Computed values

AgIn2PSe2 (I-4m2) / MS1 (remark: doubtful: the gap is so narrow that the bands may be inverted) / hole mass (harmonic mean over directions): 0.111 m_e
Sc2AsPS8 (P1) / r2SCAN+D3(BJ) / hole mass (harmonic mean over directions): 1.390 m_e / energy of mixing from ScPS4 and ScAsS4 in the P-1 structure: 2.459 meV/atom
Al3PAs2 (P63mc) / r2SCAN / hole mass (harmonic mean over directions): 0.358 m_e
Bi2S2Te (R-3m) / optB86b-vdW (remark: doubtful) / hole mass (harmonic mean over directions): 2.010 m_e
GaAl3As2PBi (Cm) / r2SCAN / hole mass (harmonic mean over directions): 0.193 m_e / shear modulus (Hill average): 40.53 GPa / Young's modulus (Hill average): 101.4 GPa / energy of mixing from GaAl3P3Bi and GaAl3As3Bi in the R3m structure: 2.487 meV/atom / Poisson's ratio (Hill average): 0.251 / longitudinal speed of sound in a polycrystal: 5.137 km/s
Cs2K2Mg4Sb3As (I4mm) / LDA / hole mass (harmonic mean over directions): 0.506 m_e
ordered AlTeBr0.25Cl0.25I0.5 (P1) / rev-vdW-DF2 / hole mass (harmonic mean over directions): 0.599 m_e / energy of mixing from Al2Te2ClI and Al2Te2BrI in the Cm structure: 0.379 meV/atom
Rb2SbF5 (Cmcm) / r2SCAN (remark: doubtful) / hole mass (harmonic mean over directions): 7.237 m_e
Cu2CoIrS4 (Pm) / PBEsol / hole mass (harmonic mean over directions): 1.088 m_e / shear modulus (Hill average): 30.82 GPa / Young's modulus (Hill average): 85.08 GPa / highest zone-centre vibration of the computed cell: 442.6 cm⁻¹ / energy of mixing from CuIrS2 and CuCoS2 in the P21/m structure: 13.43 meV/atom / Poisson's ratio (Hill average): 0.380
Pb7Ge5O16 (Pm) / PBEsol (remark: doubtful) / hole mass (harmonic mean over directions): 1.081 m_e
ordered BeSiAs0.5P1.5 (C2) / r2SCAN / hole mass (harmonic mean over directions): 0.282 m_e / shear modulus (Hill average): 73.17 GPa / Young's modulus (Hill average): 174.9 GPa / energy of mixing from BeSiP2 and BeSiAs2 in the I-42d structure: 4.272 meV/atom / Poisson's ratio (Hill average): 0.195 / longitudinal speed of sound in a polycrystal: 8.137 km/s
CaGa2SiN4 (I-42m) / r2SCAN / hole mass (harmonic mean over directions): 1.028 m_e
Li2TlAsI6 (R-3) / PBEsol / hole mass (harmonic mean over directions): 0.400 m_e / shear modulus (Hill average): 7.99 GPa / Young's modulus (Hill average): 19.90 GPa / elastic constant C11: 30.57 GPa / elastic constant C12: 9.40 GPa
RbNaLiAsCl6 (R3) / HSE06 (remark: doubtful) / hole mass (harmonic mean over directions): 5.746 m_e
SiAsS (P-1), two-dimensional structure, 4 layers / HLE17 (remark: doubtful: the cell may not be fully relaxed) / hole mass (harmonic mean over directions): 1.806 m_e
InSb3S2Te4 (P1) / optB86b-vdW (remark: doubtful: the gap is so narrow that the bands may be inverted) / hole mass (harmonic mean over directions): 0.277 m_e
GaIn4BP6 (Cm) / PBEsol (remark: doubtful: the gap is so narrow that the bands may be inverted) / hole mass (harmonic mean over directions): 0.177 m_e
AuGaTe2 (Ibam), two-dimensional structure, 1 layer / SCAN / hole mass (harmonic mean over directions): 0.235 m_e
In2Sn2O7 (C2/m) / r2SCAN / hole mass (harmonic mean over directions): 2.201 m_e
NaLiBeGeSe4 (I-4) / PBEsol / hole mass (harmonic mean over directions): 0.636 m_e / shear modulus (Hill average): 13.60 GPa / Young's modulus (Hill average): 36.27 GPa / elastic constant C11: 69.77 GPa / elastic constant C12: 27.74 GPa / elastic constant C13: 31.61 GPa
SnHg3S4 (I-42m) / r2SCAN / hole mass (harmonic mean over directions): 0.922 m_e
VNICl3 (P-1), sheet, 1 layer / HISS (remark: doubtful) / hole mass (harmonic mean over directions): 1.581 m_e
Ba2Y2O5 (C2/m) / PBEsol / hole mass (harmonic mean over directions): 1.314 m_e
BaCaZnP2 (Cmc21) / r2SCAN+rVV10 / hole mass (harmonic mean over directions): 0.352 m_e
ordered Zn0.6Hg0.4Se0.4Te0.6 (Cm) / r2SCAN / hole mass (harmonic mean over directions): 0.153 m_e
In2Sb2TeS5 (Cm) / rVV10 (remark: doubtful) / hole mass (harmonic mean over directions): 0.584 m_e
RbAuSeS2 (C2/c) / WC / hole mass (harmonic mean over directions): 1.296 m_e
Ba2LuScAu2Te6 (C2/m) / PBEsol (remark: doubtful: the gap is so narrow that the bands may be inverted) / hole mass (harmonic mean over directions): 0.231 m_e
Y2Se2Te (Immm) / PBEsol / hole mass (harmonic mean over directions): 0.299 m_e / shear modulus (Hill average): 22.51 GPa / Young's modulus (Hill average): 57.11 GPa / Poisson's ratio (Hill average): 0.268 / longitudinal speed of sound in a polycrystal: 3.776 km/s
MgBeHg4S6 (Cm) / LDA / hole mass (harmonic mean over directions): 0.259 m_e
LaFCl2 (Cmcm) / PBEsol+D3(BJ) / hole mass (harmonic mean over directions): 1.287 m_e
ordered BeCu2Sn0.5Ge0.5S4 (C2) / PBEsol (remark: doubtful: it relaxed to a cell whose proportions differ from the given one's by over 8%) / hole mass (harmonic mean over directions): 0.447 m_e / median energy of the optical transitions: 4.220 eV / energy of mixing from BeCu2GeS4 and BeCu2SnS4 in the I-4 structure: 4.119 meV/atom